Computed values

| Crystal | System | Method | Remark | Result |
|---|---|---|---|---|
| gas-phase dissociative ionization e⁻ + GeHMe → GeMe⁺ + H + 2 e⁻ | - | CCSD(T)//ωB97X-D3(BJ) | not checked against measurements | thermodynamic energy threshold E_thr at 0 K 9.92 eV |
| freestanding Hf0.5Zr0.5O2 membrane with (011) faces and 3 cation layers, derived from the polar oIII polymorph (Pca2_1) | polarization axis c, Hf/Zr/Hf/Zr plane sequence, bare slab, positive and negative faces refer to the as-cut polarization | r²SCAN+rVV10 | not checked against measurements; the film left that phase as it relaxed, and what it became depends on the search; the k-mesh can miss a band edge | ionization energy at the positive polar face 6.21 eV; IP on the negative side of the polarization 7.63 eV; EA of the positively polarized surface 2.13 eV; Eea (negatively polarised face) 3.55 eV; calculated electronic band gap (counting any surface states) 4.09 eV |